Simulation summary

Crystal, Space group, Case, Theory, Remark, Result
AgPdMn2As2, P-4m2, "(001) surface, 19.5 Å film", DFT-PBE, not the ground state, average DOS within approximately ±0.2 eV of the Fermi level 0.423 states/eV per atom; spin polarization near the Fermi level -3.38 %; largest on-site spin moment 4.447 Bohr magnetons
tetragonal AgCuSn, "I4/mmm, #139", -, DFT-r2SCAN, -, average DOS within approximately ±0.2 eV of the Fermi level 0.305 states/eV per atom; polycrystalline shear modulus in the Voigt-Reuss-Hill approximation 17.29 GPa; E_VRH 48.27 GPa; elastic stiffness constant C11 110.0 GPa; elastic stiffness constant C12 39.90 GPa; elastic stiffness constant C13 69.45 GPa